When a Ga atom (bonded to 4 O; 3.78 Å from the defect) at an O vacancy holding one H (charge +1; as H on metal; the missing O was bonded to 2 In and 1 Ga; nearest metals Ga at 1.9 Å, In at 2.1 Å, In at 2.5 Å, Ga at 3.5 Å and In at 3.5 Å) in amorphous InGaZnO4 cooled from the melt at 270 K/ps is calculated with DFT-r2SCAN (remark: such values missed their lab check; a learned potential made the glass), the C_Q(⁷¹Ga) is 23.6 MHz and the electric field gradient asymmetry parameter is 0.56.

When a suspended (0001)-oriented film, 0.99 nm in thickness, of tungsten monocarbide (WC) (No. 187) (7 atomic planes, both outermost planes W, [11-20] transport at 300 K) is calculated with RPBE on rescaled r2SCAN geometries (remark: not checked against measurements), the ballistic conductance divided by width (Gb/W) is 6.27 G₀/nm, the Sharvin conductance per unit area is 0.485 ×10¹⁵ S/m², the ballistic conductance per unit area relative to bulk is 1.76 and the relative conductivity σ/σ_bulk (constant-τ approximation, same τ for both) is 1.75.

When C on the O site (C_O) in α-gallium sesquioxide is calculated with DFT-r2SCAN, the d_min(C–Ga), q = -2 is 1.88 Å and the off-center distance of the C dopant, charge state -2 is 0.05 Å.

When tetrakis(dimethylamido)hafnium adsorbed on a full inhibitor layer of CF3COOH (bound by CF3COOH + NH2* → C2O2F3* + NH3; 3.4 per nm²), less one molecule per cell, on amorphous Si3N4 with 4.3 NH2 and 4.3 NH per nm² (1.16 nm² cell) is calculated with r2SCAN+rVV10 (remark: one patch of a glass that a learned potential made; the slab has a lower form), the minimum adsorbate–surface H–H distance is 2.02 Å, the Hf height of the precursor above the pristine layer's top heavy atom is 0.7 Å and the q_Bader of the adsorbed molecule is 0.05 e.

When SiClF adsorbed on Si-terminated NbSi2(10-12) is calculated with rev-vdW-DF2, the net Bader charge of the adsorbate is -0.18 e, the adsorption-induced work function change at a coverage of one adsorbate per 1.53 nm² is 0.13 eV and the highest-frequency harmonic mode of the adsorbate is 823 cm⁻¹.

We ran DFT-HSE06 on an interstitial H atom neighboring N on the O site (H_i–N_O) in bixbyite diindium trioxide (charge +1, spin 1/2, about C1 symmetry, nucleus: O with 4 In at 2.12 to 2.23 Å, 2.89 Å from the atom with the most spin) (remark: this charge is never the stable one) and found that its isotropic ¹⁷O hyperfine constant A_iso is -8.38 MHz, its ¹⁷O dipolar hyperfine coupling T (A∥ = a_iso + 2T) is -7.43 MHz, its Voronoi atomic spin population ρ is 0.038 electrons, its spin-up minus spin-down s occupation in the atom's PAW sphere is 0.001 electrons and its integrated p spin density inside the atomic PAW sphere is 0.035 electrons.

We ran r2SCAN + a Boltzmann size-effect model on B33 AlZr ((110) single crystal, in-plane transport perpendicular to [001], fully diffuse surface scattering (p = 0)) (remark: not checked against measurements; its bulk resistivity comes from a calculation that missed its lab check) and found that its resistivity of a 5 nm wide square wire at 295 K is 94.1 micro-ohm cm, its resistivity of a 10 nm wide square wire at 295 K is 69.3 micro-ohm cm and its resistivity of a 20 nm wide square wire at 295 K is 57.4 micro-ohm cm.

We ran HSE06 ΔSCF on r2SCAN geometries on a vacant Si site neighboring an O-on-N antisite (Va_Si–O_N) in sinoite (disilicon dinitride oxide) (charge +1, atom: Si with 2 O at 1.62 to 1.63 Å and 2 N at 1.71 to 1.73 Å, 1.6 Å from the defect) (remark: such values missed their lab check; the frozen core may make Si's shifts 10 to 20% too large) and found that its Si 2p core-electron binding energy shift (ΔCEBE) relative to the pristine lattice is 0.88 eV.